Computed values

O on C's site with added H near the interface of nitrided SiO2 on the polar faces of 4H-SiC (depth 3.3 Å into 4H-SiC measured from interface 1, the (0001) Si face of 4H-SiC facing nitrided SiO₂) was studied in HISS (remark: one site in one model; a metastable level in HSE06; the same calculation in HSE06 missed its lab check), where its thermodynamic transition level ε(+3/+2) relative to the 4H-SiC valence band maximum equals 1.93 eV.